Simulation summary

r2SCAN on HSE06 geometries gives the complex formed by O replacing N and Li replacing Ga in wurtzite GaN (charge +1, spin 1, about C1 symmetry, nucleus: N with 3 Ga at 1.90 to 1.92 Å and 1 Li at 1.94 Å, 3.35 Å from the atom with the most spin) a quadrupolar coupling constant C_Q for nitrogen-14 of -1.11 MHz and a net spin within the atom's Voronoi cell of 0.133 electrons.
r2SCAN on HSE06 geometries predicts that the complex formed by Li replacing Al and Ga replacing Al in 2H-AlN (charge +1, spin 3/2, about Cs symmetry, nucleus: N with 3 Al at 1.89 to 1.92 Å and 1 Li at 2.09 Å, with the most spin, mean of 2 alike) has a quadrupolar coupling constant C_Q for nitrogen-14 of 4.90 MHz and a net spin within the atom's Voronoi cell of 0.665 electrons.